First-principles data

| compound | space group | method | remark | energy of mixing from Ir4Rh3 and Ir4Ag3 in the I4/mmm structure [meV/atom] |
|---|---|---|---|---|
| orthorhombic Ir4Ag2Rh | Cmcm | DFT-LDA | doubtful: it includes the strain energy of another functional's geometry | 116.8 |